Calculated properties

Formula	Space group	System	Functional	Remark	Top optical phonon [cm-1]
W2AlC	P6_3/mmc	-	GGA-PBEsol	without LO-TO splitting	702
V3Mo2	R-3m	-1.5% uniaxial strain along [0001]	PET-OMat-S (machine-learned potential)	without LO-TO splitting	262
Ca2AuCu	P4/mmm	-	HISS+SOC	without LO-TO splitting	193
Ga3B2NP4	R3m	-	PET-MAD-S 1.6 (machine-learned potential)	without LO-TO splitting	723
TaTiW2	Imm2	-	GGA-PBEsol	without LO-TO splitting	265
Ni2Ge (dinickel germanide)	P6_3/mmc	+1% biaxial strain in the (0001) plane	LDA	without LO-TO splitting	290
Cd6S5Te	P3m1	-	r²SCAN	without LO-TO splitting	291
ZrFe4Au	F-43m	-1% biaxial strain in the (001) plane	GGA-PBEsol	without LO-TO splitting	326
Rh2PtCu3	Amm2	+6.75% shear strain between [100] and [010]	GGA-PBEsol	without LO-TO splitting	257
AgSnF6	P-1	-	HSE	without LO-TO splitting	607
fluorite-type BaBr2	Fm-3m	-	HSE	without LO-TO splitting	101
CdZn3SeTeS2	Pmm2	-	HSE	without LO-TO splitting	304
In3AlAs2Sb2	Pmm2	+2% uniaxial strain along [010]	PET-OMAD-S (machine-learned potential)	without LO-TO splitting	313
Ta7Cr	Cmmm	-	SevenNet-0 (machine-learned potential)	without LO-TO splitting	141
Zn2GaAl3O8	R-3m	-1.2% biaxial strain in the (0001) plane	r²SCAN	without LO-TO splitting	776
BeCdSi2P4	I-4	-	GGA-PBEsol	without LO-TO splitting	528